Simulation summary

When Sr4Bi2O [I4mm, #107] is calculated with r²SCAN, an upper bound, the energy gain from the polar distortion is 0.6 meV per atom and the polarization switching barrier is 0.6 meV per atom. When Mg4CdSe5 [P3m1] is calculated with r²SCAN+rVV10, an upper bound, the energy gain from the polar distortion is 55.6 meV per atom and the polarization switching barrier is 57.6 meV per atom. When SiTe [Cmc2_1, #36] is calculated with r²SCAN+rVV10, an upper bound, the energy gain from the polar distortion is 10.5 meV per atom. When BaZnO2 [P3121] is calculated with r²SCAN+rVV10, an upper bound, the energy gain from the polar distortion is 0.0 meV per atom and the polarization switching barrier is 0.0 meV per atom. When wurtz-stannite Cu2MgSiSe4 is calculated with r²SCAN, an upper bound, the energy gain from the polar distortion is 227.3 meV per atom. When Gd3AlO6 [Cmc21] is calculated with r²SCAN+rVV10, an upper bound, the energy gain from the polar distortion is 43.1 meV per atom and the polarization switching barrier is 65.9 meV per atom. We ran r²SCAN+rVV10, an upper bound on La3GaO6 [Cmc2_1, #36] and found that its energy gain from the polar distortion is 35.5 meV per atom and its polarization switching barrier is 231.0 meV per atom. When CdBeSe2 [I-42d, #122] is calculated with r²SCAN, an upper bound, the energy gain from the polar distortion is 0.0 meV per atom and the polarization switching barrier is 0.0 meV per atom. When Gd4Al4O11 [Pm, #6] is calculated with r²SCAN+rVV10, an upper bound, the energy gain from the polar distortion is 34.8 meV per atom and the polarization switching barrier is 34.8 meV per atom.